First-principles data

r2SCAN predicts that B20 cobalt monosilicide in P2_13 has a mean Bader charge (Co) of -0.50 e and a mean Bader charge (Si) of 0.50 e.
r2SCAN+rVV10 gives Cd2AsCl2 in P2_1/c a hole mass (at 2° from c) of 0.29 m_e, a hole mass (along b) of 0.44 m_e and a hole mass (at 2° from the normal to the bc plane) of 18 m_e.
r2SCAN+rVV10 predicts that BaRuSnP in P4/nmm has a unscreened plasma energy of free electrons of 5.08 eV, a least unscreened plasma energy over polarisations of 1.37 eV, a lowest plasmon of 11.12 eV, a plasmonic quality −ε1/ε2 at 633 nm of 0.31, a sunlight absorbed by an opaque piece of 47 % and a daylight through a 10 nm film of 39 %.
r2SCAN predicts that CaYAu4Zn2 in P4/mmm has an interband ε2 (3 eV) of 3.2 and an interband ε2 (5 eV) of 6.8.
r2SCAN predicts that DyGa3 in P6_3/mmc has a states at the Fermi level per eV per atom of its element (Dy 5d) of 0.25, a states at the Fermi level per eV per atom of its element (Ga 4s) of 0.039 and a states at the Fermi level per eV per atom of its element (Ga 4p) of 0.15.
r2SCAN+U predicts that Sr4Fe3InO12 in Im-3m has a states at the Fermi level of 0.088 per eV per atom.
r2SCAN gives Ca3AuSn2 in P4/mmm a permittivity at 633 nm (ε1) of -7.8 and a permittivity at 633 nm (ε2) of 11.
r2SCAN predicts that ScPt2Zn4 in P4_2/mnm has a field gradient Vzz (Sc) of 2.63 ×10²¹ V/m², a field gradient's asymmetry (Sc) of 0.33, a quadrupole coupling size (Sc) of 14.0 MHz, a highest NQR line (Sc) of 2.96 MHz, a field gradient Vzz (Zn) of 5.75 ×10²¹ V/m² and a field gradient's asymmetry (Zn) of 0.20.
r2SCAN predicts that Fe3Rh13 in Amm2 has a theoretical band gap of 0.00 eV.
r2SCAN predicts that Sc3Cu4Sn2Si2 in Immm has a mean Bader charge (Sc) of 1.53 e, a mean Bader charge (Cu) of -0.32 e, a mean Bader charge (Sn) of -1.07 e and a mean Bader charge (Si) of -0.57 e.
r2SCAN predicts that Ti2Ni2AlSb in I-42d has an electron mass (in the ab plane) of 0.92 m_e and an electron mass (along c) of 1.1 m_e.
r2SCAN predicts that CaNiGa4 in Cmcm has a formation energy of -0.45 eV/atom.
r2SCAN gives Zr8RhPd3 in P4/mmm (remark: metallic, and in good metals electrons carry most of the heat) an electronic thermal conductivity by Wiedemann Franz at 300 K of 22 W/(m K), a bulk over shear modulus of 2.67, a longitudinal sound speed of 4.97 km/s, a transverse sound speed of 2.48 km/s, a mean sound speed of 2.78 km/s, a Debye temperature of 306 K and a minimum lattice thermal conductivity of 0.75 W/(m K).
r2SCAN gives Zr9Re4P in P6_3/mmc a mean Bader basin volume (Zr) of 17.9 Å³, a mean Bader basin volume (Re) of 23.4 Å³ and a mean Bader basin volume (P) of 24.0 Å³.
r2SCAN+rVV10 predicts that Ba3Bi6GeSe13 in P2_1/m has a nearest neighbours (Bi–Se) of 2.70 Å, a nearest neighbours (Ge–Se) of 2.86 Å and a nearest neighbours (Ba–Se) of 3.27 Å.
r2SCAN gives the 119Sn Mössbauer spectrum of Sr2Ir3InSn4 in P-4m2 a mean isomer shift against CaSnO3 or SnO2 of 1.67 mm/s.
r2SCAN predicts that HfCu7Al5 in Imm2 has a permittivity at 633 nm (ε1) of -4.3 and a permittivity at 633 nm (ε2) of 21.
r2SCAN+rVV10 predicts that C14H10Br2N2 in P2_1/c has an electron effective mass of 2.60 m_e.
r2SCAN + spin-orbit coupling predicts that TeSe2O6 in R3 has a valence spin splitting of 6 meV, a valence spin splitting coefficient α of 0.19 eV Å, a conduction spin splitting of 100 meV and a conduction spin splitting coefficient α of 0.65 eV Å.
r2SCAN predicts that PdIrSbO6 in P-31c has a nearest neighbours (Ir–O) of 1.97 Å, a nearest neighbours (Sb–O) of 2.00 Å and a nearest neighbours (Pd–O) of 2.19 Å.
r2SCAN predicts that YSc4In5 in P4/mmm has an electrons per atom (filled shells, In 5p) of 2.4 and a band centre from the Fermi level (filled shells, In 5p) of -2.49 eV.
r2SCAN+rVV10 gives CaTi8Se16 in P-3m1 a nearest neighbours (Ti–Se) of 2.53 Å and a nearest neighbours (Ca–Se) of 2.89 Å.
r2SCAN gives Na5Cu3(PO4)4 in P-1 a volume of 11.8 Å³/atom.
r2SCAN predicts that Ti5O2 in C2/c has an electrons per atom (filled shells, Ti 3d) of 2.8, a band centre from the Fermi level (filled shells, Ti 3d) of -1.66 eV, an electrons per atom (filled shells, O 2p) of 4.9 and a band centre from the Fermi level (filled shells, O 2p) of -7.59 eV.
r2SCAN+U predicts that BaMn(PO4)2 in P-3 has a magnetisation of 0.23 T.
r2SCAN predicts that Ba5GeSi2 in I4/mcm has an electrons per atom (filled shells, Ba 5p) of 6.0, a band centre from the Fermi level (filled shells, Ba 5p) of -14.24 eV, an electrons per atom (filled shells, Ge 4s) of 1.8, a band centre from the Fermi level (filled shells, Ge 4s) of -7.28 eV, an electrons per atom (filled shells, Ge 4p) of 4.2 and a band centre from the Fermi level (filled shells, Ge 4p) of -1.07 eV.
r2SCAN gives ZnTcF6 in R-3 a magnetic moment of 0.38 μB/atom.
r2SCAN gives Co21Ga2B6 in Fm-3m a log moment slope with log volume of 1.17 and a hydrostatic bulk modulus of 236 GPa.
HSE06 gives CeV2F8 in C2/m a theoretical band gap of 0.00 eV.
r2SCAN gives NbRh2Pt6 in P42/mnm a resistivity times mean free path along worst axis of 10.1 ×10⁻¹⁶ Ω m².
r2SCAN + spin-orbit coupling gives RbNaV2O6 in C2/c a valence spin splitting of 0.00 meV, a valence spin splitting coefficient α of 0.00 eV Å, a conduction spin splitting of 0.00 meV and a conduction spin splitting coefficient α of 0.00 eV Å.
r2SCAN gives Pd2Pt3Al3 in Immm a plasma frequency of 5.48 eV, a rms Fermi velocity of 7.07 ×10⁵ m/s, a resistivity times mean free path of 12.9 ×10⁻¹⁶ Ω m², a lowest plasma frequency of 4.81 eV, a highest plasma frequency of 6.57 eV and a resistivity times mean free path along best axis of 9.90 ×10⁻¹⁶ Ω m².